{"formula": "monoclinic PtBa4P", "sg": "P2/m", "case": "+0.5% equibiaxial strain in (010)", "xc": "rSCAN", "density of states within about 0.2 eV of the Fermi level [states/eV per atom]": 0.639}
{"formula": "hexagonal MgZrSi", "sg": "P-6m2", "case": "same cell size and shape as ZrZnSi", "xc": "WC", "density of states within about 0.2 eV of the Fermi level [states/eV per atom]": 0.171, "mean Fermi velocity [10⁵ m/s]": 4.073}
{"formula": "ScAg2In", "sg": "Fm-3m", "xc": "WC", "density of states within about 0.2 eV of the Fermi level [states/eV per atom]": 0.403, "mean Fermi velocity [10⁵ m/s]": 6.161}
{"formula": "tetragonal TlNb2", "sg": "I4/mmm", "xc": "PBEsol+SOC", "density of states within about 0.2 eV of the Fermi level [states/eV per atom]": 0.880, "mean Fermi velocity [10⁵ m/s]": 3.114}
{"formula": "tetragonal IrRuHfSi2", "sg": "I-4m2", "xc": "LDA", "density of states within about 0.2 eV of the Fermi level [states/eV per atom]": 0.382}
{"formula": "trigonal In2Ni2Sb", "sg": "P-3m1", "case": "same cell size and shape as Au2In2Sb", "xc": "HSE06", "density of states within about 0.2 eV of the Fermi level [states/eV per atom]": 0.443}
{"formula": "La2PdCuGe2", "sg": "P-6m2", "case": "at 3 GPa", "xc": "r2SCAN+SOC", "density of states within about 0.2 eV of the Fermi level [states/eV per atom]": 0.532}
{"formula": "hexagonal CuYP", "sg": "P-62m", "xc": "r2SCAN", "density of states within about 0.2 eV of the Fermi level [states/eV per atom]": 0.792}
{"formula": "hexagonal magnesium diboride", "case": "+3% shear deformation between [1-100] and [11-20]", "xc": "r2SCAN+rVV10", "density of states within about 0.2 eV of the Fermi level [states/eV per atom]": 0.217, "mean Fermi velocity [10⁵ m/s]": 8.758, "energy relative to the unstrained cell [meV/atom]": 5.105, "shear stress [GPa]": 5.713}
{"formula": "orthorhombic NiAgY", "sg": "Imma", "xc": "r2SCAN+rVV10", "density of states within about 0.2 eV of the Fermi level [states/eV per atom]": 0.622}
{"formula": "tetragonal NiRu2W", "sg": "P4/mmm", "xc": "PBEsol", "density of states within about 0.2 eV of the Fermi level [states/eV per atom]": 0.595, "mean Fermi velocity [10⁵ m/s]": 4.542}
{"formula": "Mo4PdSi5", "sg": "P4/mmm", "xc": "MS-B86bl", "density of states within about 0.2 eV of the Fermi level [states/eV per atom]": 0.771}
{"formula": "hexagonal CuYGe", "sg": "P63mc", "xc": "LDA", "density of states within about 0.2 eV of the Fermi level [states/eV per atom]": 0.197}
{"formula": "tetragonal AgRh2Ti3", "sg": "P4/mmm", "xc": "PBEsol", "remark": "doubtful", "density of states within about 0.2 eV of the Fermi level [states/eV per atom]": 1.252}
{"formula": "orthorhombic AlTaHf2C4", "sg": "Pmmm", "xc": "HSE06", "density of states within about 0.2 eV of the Fermi level [states/eV per atom]": 0.091}
{"formula": "tetragonal Al5AgTi4", "sg": "P4/mmm", "xc": "LDA (VWN)", "density of states within about 0.2 eV of the Fermi level [states/eV per atom]": 0.767}